r²SCAN gives HfPdAu in #12 a magnitude of CQ(Au) of 246 MHz and a highest nuclear quadrupole resonance frequency of gold of 124 MHz.

r2SCAN+rVV10 predicts that Cs2AuBr4 in #123 has an Au-site Vzz of 21.1 ×10²¹ V/m² and an asymmetry parameter η of the Au EFG tensor of 0.00.

r²SCAN predicts that CrPaRuO6 in #163 has a mean-field ordering temperature of 250 K, a Curie–Weiss θ of -220 K, a spin wave stiffness parameter Dsw of 597 meV Å² and a magnetic exchange stiffness (Aex) of 2.3 pJ/m.

r2SCAN+rVV10 predicts that La4CoC in #10 has a DOS(EF) of 0.54 per eV per atom and a bare Sommerfeld coefficient of 7.62 mJ/(mol K²).

r²SCAN gives MoO3 in P-1 a hole polaron effective mass of 9.6 m₀.

r2SCAN+rVV10 gives the 197Au Mössbauer spectrum of AuSn3P in P21/m a nuclear quadrupole splitting of Au of -1.67 mm/s, an Au-site Vzz of -15.5 ×10²¹ V/m² and an asymmetry parameter η of the Au EFG tensor of 0.29.

r²SCAN predicts that Mg2ZnSeS2 in #36 has a n (E ∥ b) of 2.101 and a refractive index for light polarized along the c axis of 2.132.

r2SCAN + spin-orbit coupling predicts that GdLu(PO4)2 in #119 has a m_orb(Gd) for M ∥ c of 0.015 μ_B and an orbital contribution to the Gd magnetic moment with spins oriented along the a axis of 0.014 μ_B.

r²SCAN predicts that the 197Au Mössbauer effect in La8Au2Si in #12 has a nuclear quadrupole splitting of Au of 1.71 mm/s, an Au-site Vzz of 15.0 ×10²¹ V/m² and an asymmetry parameter η of the Au EFG tensor of 0.66.

r²SCAN predicts that Ba8RhPt2Au in #10 has a Pt-site Vzz of 5.22 ×10²¹ V/m², an asymmetry parameter η of the Pt EFG tensor of 0.97, an Au-site Vzz of 12.8 ×10²¹ V/m² and an asymmetry parameter η of the Au EFG tensor of 0.24.

r²SCAN predicts that Ba2Au3Sn6 in P-62m has a magnitude of CQ(Au) of 61.6 MHz and a highest nuclear quadrupole resonance frequency of gold of 30.9 MHz.

r²SCAN predicts that RuRh2Au in #123 has an Au-site Vzz of 6.89 ×10²¹ V/m², an asymmetry parameter η of the Au EFG tensor of 0.00, a magnitude of CQ(Au) of 91.1 MHz and a highest nuclear quadrupole resonance frequency of gold of 45.5 MHz.

r2SCAN + spin-orbit coupling predicts that BiIn2GaS6 in #11 has an intrinsic Seebeck coefficient along the direction of highest electrical conductivity at 900 K of -586 μV/K, an intrinsic thermopower along the second most conductive direction at 900 K of 438 μV/K and a S (undoped, third-best conducting axis, 900 K) of -496 μV/K.

r2SCAN + spin-orbit coupling gives SrLaY2Fe in #123 a magnetic anisotropy constant K of -0.19 MJ/m³ and a magnetic anisotropy energy (MAE) of -0.21 meV per magnetic atom.

r2SCAN + spin-orbit coupling gives Hf2CrB6 in P6/mmm a m_orb(Hf) for M ∥ c of -0.003 μ_B, an orbital contribution to the Hf magnetic moment with spins oriented along the a axis of -0.005 μ_B and an orbital contribution to the Cr magnetic moment with spins oriented along the a axis of 0.004 μ_B.

r²SCAN gives Mg4VO5 in #87 a smallest spin wave velocity of 1.4 km/s.

r²SCAN predicts that MgZrHg2 in #123 has an asymmetry parameter η of the Hg EFG tensor of 0.00, a magnitude of CQ(Hg) of 59.6 MHz and a highest nuclear quadrupole resonance frequency of mercury of 29.8 MHz.

r²SCAN gives NiIr2Zn4 in I4/mmm a magnitude of CQ(Ir) of 257 MHz and a highest nuclear quadrupole resonance frequency of iridium of 142 MHz.

r²SCAN gives VRhGe in #62 a Curie–Weiss θ of -347 K.

r2SCAN+rVV10 predicts that Ba6Pd2Au in C2/m has a Pd-site Vzz of -1.48 ×10²¹ V/m², an asymmetry parameter η of the Pd EFG tensor of 0.20, a magnitude of CQ(Pd) of 23.6 MHz, a highest nuclear quadrupole resonance frequency of palladium of 7.01 MHz, an Au-site Vzz of 3.31 ×10²¹ V/m² and an asymmetry parameter η of the Au EFG tensor of 0.94.

r²SCAN predicts that Hf3CoIrCuAl3 in #174 has an Ir-site Vzz of 42.0 ×10²¹ V/m², an asymmetry parameter η of the Ir EFG tensor of 0.00, a magnitude of CQ(Ir) of 828 MHz and a highest nuclear quadrupole resonance frequency of iridium of 414 MHz.

r2SCAN+rVV10 predicts that Tl (0001)/calcite-structured MgCO3 (10−14) has a film–substrate separation of 2.85 Å.

r2SCAN + spin-orbit coupling predicts that manganese phosphorus trisulfide in #14 has a magnetic anisotropy constant K of 0.0026 MJ/m³ and a magnetic anisotropy energy (MAE) of 0.0017 meV per magnetic atom.

r2SCAN + spin-orbit coupling predicts that CrAuAl2 in #123 has a m_orb(Cr) for M ∥ c of -0.001 μ_B and an orbital contribution to the Cr magnetic moment with spins oriented along the a axis of 0.004 μ_B.